DFT results

r²SCAN+U run on Mn3Cr3O8 in C2/m, #12, calculated at 600 K finished: lattice contribution to the thermal conductivity parallel to a = 9.4 W m⁻¹ K⁻¹, κ_lat (b axis) = 9.8 W m⁻¹ K⁻¹, lattice thermal conductivity along [001] = 10 W m⁻¹ K⁻¹
r²SCAN+rVV10 run on SnGeTe2 in R-3m, #166 finished: formation energy from the elements = -0.14 eV atom⁻¹
DFT-r2SCAN run on tetragonal aluminium sulphide finished: phonon frequency ω of the mode with the highest Raman intensity = 414 cm-1, area % of the strongest Raman peak = 30, absolute Raman scattering efficiency of the strongest line = 150 ×10⁻⁹ per cm per sr, combined scattering efficiency of all Raman-active modes = 490 ×10⁻⁹ per cm per sr, average electronic dielectric constant = 5.51
DFT-r2SCAN run on Ca4YO(BO3)3 in Cm (remark: signs depend on the cell's orientation) finished: ionic contribution to the Pockels coefficient r62 = -0.67 pm/V, ionic contribution to the Pockels coefficient r33 = 0.82 pm/V, ionic contribution to the Pockels coefficient r21 = -0.28 pm/V, ionic contribution to the Pockels coefficient r31 = 0.61 pm/V, ionic contribution to the Pockels coefficient r42 = -0.48 pm/V, ionic contribution to the Pockels coefficient r11 = 0.68 pm/V
HSE06 + SOC run on Ba2ScInS5 in Cmc2_1, #36, p-type conduction finished: peak τ-scaled power factor σS²/τ at room temperature = 6.4 ×10¹⁰ W/(m K² s), peak τ-scaled power factor σS²/τ at 600 K = 16 ×10¹⁰ W/(m K² s), peak τ-scaled power factor σS²/τ at 900 K = 25 ×10¹⁰ W/(m K² s)
r²SCAN + SOC run on AgMg2InSe4 in I-42m, holes finished: Seebeck coefficient at 600 K and a carrier concentration of 1e+18 cm⁻³ = 715 μV/K, Seebeck coefficient at 600 K and a carrier concentration of 1e+19 cm⁻³ = 517 μV/K, Seebeck coefficient at 600 K and a carrier concentration of 1e+20 cm⁻³ = 324 μV/K, Seebeck coefficient at 600 K and a carrier concentration of 1e+21 cm⁻³ = 156 μV/K
DFT-r2SCAN run on β-molybdenum digermanide in I4/mmm, #139, calculated at 300 K finished: 50% thermal conductivity accumulation frequency = 143 cm-1, 90% thermal conductivity accumulation frequency = 205 cm-1
DFT-r2SCAN run on NiIr7 in Fm-3m, #225 finished: F_vib(50 K) = 27 meV per atom, F_vib(100 K) = 23 meV per atom, F_vib(200 K) = 4 meV per atom, F_vib(298 K) = -27 meV per atom, F_vib(600 K) = -166 meV per atom, F_vib(1000 K) = -409 meV per atom
r²SCAN+rVV10 run on CuZnMnSnSe4 in I-4, at 300 K finished: frequency ω at which the normalized cumulative κL of 100 nm grains reaches 50% = 49 cm-1, frequency ω at which the normalized cumulative κL of 100 nm grains reaches 90% = 119 cm-1
DFT-r2SCAN run on alpha-yttrium sulfide fluoride (remark: without LO-TO splitting) finished: highest optical phonon frequency at Γ = 367 cm-1
DFT-r2SCAN run on CaAg6F8 in R-3, #148 (remark: without LO-TO splitting) finished: highest optical phonon frequency at Γ = 365 cm-1
PBEsol+U run on rhombohedral double perovskite lanthanum nickel manganese oxide (remark: without LO-TO splitting) finished: highest optical phonon frequency at Γ = 655 cm-1
DFT-r2SCAN run on Zr3O in R32, #155 finished: mean αL (100 K) = 3.7 ppm/°C, mean αL (200 K) = 6.1 ppm/°C, mean αL (300 K) = 7.1 ppm/°C, mean αL (400 K) = 7.6 ppm/°C, mean αL (500 K) = 7.8 ppm/°C, mean αL (700 K) = 8.1 ppm/°C
DFT-r2SCAN run on NaPt3B in P6/mmm, #191 finished: λep = 0.21, Σλ_ν/λ for the three lowest phonon branches (ν = 1–3) = 31 %, superconducting Tc = 0.00 K, superconducting Tc from anisotropic theory = 0.00 K, electronic heat capacity coefficient renormalised by electron-phonon coupling = 3.9 mJ/(K² mol of formula units), spin-summed density of states at the Fermi energy = 0.28 per eV per atom
DFT-r2SCAN run on CaCdGe in P-62m, #189 finished: Cd–Ge nearest-neighbor distance = 2.77 Å, Ca–Ge nearest-neighbor distance = 3.06 Å
r²SCAN + SOC run on monoclinic barium bismuth oxide in C2/m, #12, p-type conduction (remark: The undoped crystal's own electrons and holes change the coefficient by 10 μV/K or more up to 10¹⁸ per cm³ at 300 K, up to 10²⁰ at 600 K and up to 10²⁰ at 900 K, and the second set's often at heavier doping and lower temperature too. Those values, of which some even have their sign reversed, hang on the gap, and on giving electrons and holes the same relaxation time. r2SCAN usually makes a gap too narrow. HSE06 gives these bands a gap of 0.59 eV) finished: Seebeck coefficient at 600 K and a carrier concentration of 1e+18 cm⁻³ = -49 μV/K, Seebeck coefficient at 600 K and a carrier concentration of 1e+19 cm⁻³ = 102 μV/K, Seebeck coefficient at 600 K and a carrier concentration of 1e+20 cm⁻³ = 287 μV/K, Seebeck coefficient at 600 K and a carrier concentration of 1e+21 cm⁻³ = 108 μV/K